1. cubic LaFeF6 in Fm-3m: PBEsol formation energy -3.08 eV/atom
2. monoclinic LiSn in P2/m: OFR2 (remark: doubtful: it includes the strain energy of another functional's geometry) formation energy -0.33 eV/atom; vs experiment: LiSn (ζ): formation enthalpy = -70.2 kJ/mol
3. trigonal Ta2WSnS8 in P3m1: r2SCAN+rVV10 (remark: without LO-TO splitting) highest-frequency Γ mode without LO–TO splitting 414 cm⁻¹
4. orthorhombic VClBr3 in Pmn21: r2SCAN+D3(BJ) lowest zone-center optical phonon frequency (negative if imaginary) -295.9 cm⁻¹
5. tetragonal LaRh2Si2N in I4/mmm, (100) biaxial strain, ε = +3%: r²SCAN calculated band gap 0.00 eV
6. tetragonal ZrCo2Sb2 in I4/mmm: LDA (remark: doubtful: it includes the strain energy of another functional's geometry) formation energy -0.03 eV/atom
7. hexagonal MgCuGa in P-62m, lattice parameters set to MgCuAl values: PBEsol D(E) averaged from about 0.2 eV below to about 0.2 eV above E_F 0.337 states/eV per atom
8. tetragonal Al2B3N5 in I-4m2, 8 GPa: r2SCAN+D4 average volume per atom 7.3 Å^3/atom